First-principles data

Within r²SCAN, a (001)-oriented orthorhombic CuGeO3 surface is found to have a valence band maximum below the vacuum level of 7.0 eV. a (130)-oriented YHf2ZrN5 surface (Cmcm, no. 63) was studied in r²SCAN, where its valence band maximum below the vacuum level equals 3.7 eV. The (0001) surface of BSCl (P-3m1) was studied in r²SCAN+rVV10, where its valence band maximum below the vacuum level equals 6.0 eV. Within r²SCAN+rVV10, a (001)-oriented tetragonal scheelite BiVO4 surface is found to have a valence band maximum below the vacuum level of 7.5 eV. a (001)-oriented ZnSeO3 surface (Pnma, no. 62) was studied in r²SCAN, where its valence band maximum below the vacuum level equals 6.9 eV. Within r²SCAN+rVV10, the (100) surface of NbCu3Po4 (P-43m) is found to have a valence band maximum below the vacuum level of 4.3 eV. Within r²SCAN+rVV10, a (011)-oriented K4SiSe2S2 surface (P2_12_12, no. 18) is found to have a valence band maximum below the vacuum level of 3.6 eV. Within r²SCAN, a (11-20)-oriented Be6TeS5 surface (P3m1, no. 156) is found to have a valence band maximum below the vacuum level of 5.1 eV. The (100) surface of Rh2O3 (Pbcn) was studied in r²SCAN, where its valence band maximum below the vacuum level equals 4.8 eV. a (10-10)-oriented CeThO4 surface (P6_3mc, no. 186) was studied in r²SCAN+rVV10, where its valence band maximum below the vacuum level equals 4.3 eV. a (0001)-oriented LiSn4Se8 surface (R-3m, no. 166) was studied in r²SCAN, where its valence band maximum below the vacuum level equals 5.7 eV. Within r²SCAN, a (100)-oriented MgS2 surface (Pa-3, no. 205) is found to have a valence band maximum below the vacuum level of 5.8 eV. Within r²SCAN, a (10-13)-oriented BaSr2Mg2Cu2P4 surface (P-3m1, no. 164) is found to have a valence band maximum below the vacuum level of 3.1 eV. Within r²SCAN, a (110)-oriented In2AlI5 surface (C2/m, no. 12) is found to have a valence band maximum below the vacuum level of 6.0 eV. a (001)-oriented AcNbO4 surface (Pnma, no. 62) was studied in r²SCAN+rVV10, where its valence band maximum below the vacuum level equals 6.8 eV. Within r²SCAN+rVV10, a (11-2)-oriented Ac2MgHfS6 surface (P2_1/c, no. 14) is found to have a valence band maximum below the vacuum level of 6.0 eV. Within r²SCAN, the (100) surface of orthorhombic CaTiO3 (Pnma) is found to have a valence band maximum below the vacuum level of 6.4 eV. Within r²SCAN, a (100)-oriented Li6InSn8Br24 surface (C2, no. 5) is found to have a valence band maximum below the vacuum level of 5.9 eV. a (100)-oriented CaTbAlTe4 surface (Pnma, no. 62) was studied in r²SCAN+rVV10 (remark: 4f levels left out), where its valence band maximum below the vacuum level equals 5.7 eV. The (11-20) surface of 4H-GaAs (P63mc) was studied in r²SCAN, where its valence band maximum below the vacuum level equals 5.3 eV. When GaAs (F-43m) is measured, the ionisation energy is 5.5 eV (photoemission threshold). The (001) surface of SiOTe (P21/c) was studied in r²SCAN+rVV10, where its valence band maximum below the vacuum level equals 5.3 eV. a (100)-oriented Se2O5 surface (P2_1/c, no. 14) was studied in r²SCAN+rVV10, where its valence band maximum below the vacuum level equals 8.5 eV. a (010)-oriented beta-SnS surface (Cmcm, no. 63) was studied in r²SCAN+rVV10, where its valence band maximum below the vacuum level equals 4.3 eV. Measurements on SnS (Pnma) find an ionisation energy of 4.71 eV (single crystal, 300 K, XPS). Within r²SCAN, a (0001)-oriented Zn2Mo3O8 surface (R-3m, no. 166) is found to have a valence band maximum below the vacuum level of 5.2 eV. In the lab, Zn2Mo3O8 (P63mc) shows an ionisation energy of 6.3 eV (film).